We ran RPBE-D3//r2SCAN+rVV10 on Mo(CO)6 adsorbed on the α-quartz SiO2 (0001) surface (9.7 geminal silanols nm⁻²) (molecularly adsorbed at 0.70 per nm²) (remark: the same calculation in r2SCAN+rVV10 missed its lab check) and found that its Ead (negative values indicate attraction to the surface) is -0.48 eV.